Simulation summary

Calculations on tetragonal Al$_3$P$_2$As [I$\bar{4}$m2] (+1% biaxial strain in the (001) plane) with PET-OMat-S (machine-learned potential) yield a lowest Γ-point phonon frequency excluding acoustic modes (imaginary reported as negative) of 104.7 cm^-1, a lattice thermal conductivity at 300 K, averaged over x, y and z of 44.28 W m-1 K-1, a 300 K lattice thermal conductivity (LTC) transverse to the c axis of 50.92 W m-1 K-1 and an average κ$_L$ at 300 K (isotopically pure) of 44.28 W m-1 K-1.
With GGA-PBEsol, we obtain for tetragonal LaFe$_2$C$_2$ (lanthanum iron carbide) [I4/mmm] (+3% biaxial strain in the (001) plane) a lowest Γ-point phonon frequency excluding acoustic modes (imaginary reported as negative) of 100.5 cm^-1.
With PET-OMat-S (machine-learned potential), we obtain for tetragonal intermetallic WCu$_2$ [I4/mmm] (on the lattice of TaCu2) a lowest Γ-point phonon frequency excluding acoustic modes (imaginary reported as negative) of 123.5 cm^-1.
With HSE12, we obtain for tetragonal intermetallic ScTiIrGa [P4mm] a lowest Γ-point phonon frequency excluding acoustic modes (imaginary reported as negative) of 98.25 cm^-1.